Compound & Symmetry & System & Method & Remark & Result \\
\hline
Si₅C₄Sn & R3m, no. 160 & at 1.5 GPa & GFN1-xTB (tight binding) & - & density of states within about 0.2 eV of the Fermi energy 0.137 states/eV per atom \\
CoPtNi₂Al₄ & I4/mmm, no. 139 & - & GGA-PBE & - & computed Eg 0.00 eV \\
NbSSe & P-3m1 & - & LDA & doubtful: it includes the strain energy of another functional's geometry & E_form -1.06 eV atom⁻¹ \\
LuAlO₃ & R3c, no. 161 & +1.6% biaxial strain in the (0001) plane & rSCAN & - & conduction-band effective mass 0.40 m₀ \\
Hg2Mg2SeSTe2 & Pmm2 & - & LDA & - & theoretical density 5.896 g/cm^3; mean distance to the closest neighbouring atom 2.586 Å; lattice constant a 4.364 Å; b 17.59 Å; unit-cell parameter c 5.989 Å; Mg-site bond length averaged over the 4 nearest neighbours 2.625 Å \\
layered LiCoO₂ & R3̄m, no. 166 & - & BLYP & - & computed smallest direct gap 0.941 eV \\
GeBiSbTe₄ & R3m, no. 160 & +1% biaxial strain in the (0001) plane & GGA-PBEsol & - & strain energy per atom 1.263 meV atom⁻¹; ⟨σ∥⟩ (tension positive) 0.666 GPa \\
NaSrP & P6̄2m, no. 189 & +0.5% biaxial strain in the (0001) plane & GGA-PBE & - & strain energy per atom 0.222 meV atom⁻¹; ⟨σ∥⟩ (tension positive) 0.401 GPa \\